Simulation summary

Q: What does r2SCAN+rVV10 give for tetragonal Mn2NaRbP2 (P4/nmm)?
A: The magnetic moment is 0.00 μB per atom.

Q: What does r2SCAN+rVV10 give for tetragonal RuBi2O7 (P4mm)?
A: The magnetic moment is 0.00 μB per atom.

Task: estimate the r2SCAN0 result for tetragonal Sm2La3Ca11O14 (P4mm) (remark: 4f moments left out).
Answer: magnetic moment 0.03 μB per atom

Q: What does r2SCAN+U give for triclinic Au2Mn2O5 (P-1) (remark: the magnetic order is undecided)?
A: The magnetic moment is 0.71 μB per atom.

Task: estimate the r2SCAN result for orthorhombic Sn2RuSc (Pnma).
Answer: magnetic moment 0.00 μB per atom

Task: estimate the r2SCAN result for orthorhombic TiPd2TlO5 (Pmmm) (remark: the magnetic order is undecided).
Answer: magnetic moment 0.00 μB per atom

Task: estimate the r2SCAN result for orthorhombic GaMn (Pmma).
Answer: magnetic moment 0.00 μB per atom

Q: What does r2SCAN give for orthorhombic InMnPd2 (Pmma)?
A: The magnetic moment is 0.00 μB per atom.

Q: What does r2SCAN give for rhombohedral Al2HfNd (R-3m) (remark: 4f moments left out)?
A: The magnetic moment is 0.00 μB per atom.

Task: estimate the r2SCAN+U result for NiSc2O5 (Pbcn).
Answer: magnetic moment 0.00 μB per atom

Task: estimate the r2SCAN+rVV10 result for monoclinic Sn2GeO4 (P21/c).
Answer: magnetic moment 0.00 μB per atom

Task: estimate the r2SCAN result for tetragonal Be4SiO3N2 (I-4m2).
Answer: magnetic moment 0.00 μB per atom

Task: estimate the r2SCAN+U+rVV10 result for CuFeRh2O5 (P63/mmc) (remark: the magnetic order is undecided).
Answer: magnetic moment 0.00 μB per atom

Q: What does r2SCAN+rVV10 give for tetragonal GaNiSbS4 (P-42m)?
A: The magnetic moment is 0.00 μB per atom.

Task: estimate the r2SCAN result for hexagonal Ti7Ge (P-6m2).
Answer: magnetic moment 0.02 μB per atom

In experiments on LaTiO3 (phase not stated), the saturation moment per atom is 0.0014 μB (polycrystal, 4.2 K, weak ferromagnet, approximate value).
Task: estimate the r2SCAN result for orthorhombic lanthanum titanium trioxide (Pnma).
Answer: magnetic moment 0.00 μB per atom

Q: What does r2SCAN give for tetragonal Ga2Ge2Te (I41/amd)?
A: The magnetic moment is 0.00 μB per atom.

Q: What does r2SCAN give for Mn2BiSb (Pmmn)?
A: The magnetic moment is 1.92 μB per atom.

Q: What does r2SCAN+rVV10 give for hexagonal GaC (P6/mmm)?
A: The magnetic moment is 0.00 μB per atom.

Q: What does r2SCAN give for monoclinic Cs3K2GeO3N2H3 (Pc)?
A: The magnetic moment is 0.00 μB per atom.

Q: What does r2SCAN give for triclinic AlCu3O6 (P-1)?
A: The magnetic moment is 0.00 μB per atom.

Task: estimate the r2SCAN result for Zn2ZrO4 (R-3m).
Answer: magnetic moment 0.00 μB per atom

Q: What does r2SCAN give for tetragonal Ir2CoMn (P4/mmm)?
A: The magnetic moment is 0.00 μB per atom.

Task: estimate the r2SCAN result for orthorhombic MoPO4 (Cmcm).
Answer: magnetic moment 0.00 μB per atom

Task: estimate the r2SCAN+rVV10 result for triclinic Au2PtO5 (P-1).
Answer: magnetic moment 0.00 μB per atom

Task: estimate the PBEsol result for orthorhombic dicobalt nitride (Co2N) (Cmmm).
Answer: magnetic moment 0.38 μB per atom

Task: estimate the r2SCAN result for tetragonal ScYSr3As4 (P4/nmm).
Answer: magnetic moment 0.00 μB per atom

Q: What does r2SCAN give for monoclinic Ti2Zr2N3 (C2/m)?
A: The magnetic moment is 0.00 μB per atom.

Q: What does r2SCAN give for monoclinic Nb3N2 (C2/m)?
A: The magnetic moment is 0.00 μB per atom.

Task: estimate the r2SCAN result for hexagonal Ru2MnErB4 (P-6m2) (remark: 4f moments left out).
Answer: magnetic moment 0.00 μB per atom

Q: What does r2SCAN+rVV10 give for Al2RhSe5 (P21/c)?
A: The magnetic moment is 0.00 μB per atom.

Task: estimate the r2SCAN result for cubic TiHf2N4 (Fd-3m).
Answer: magnetic moment 0.00 μB per atom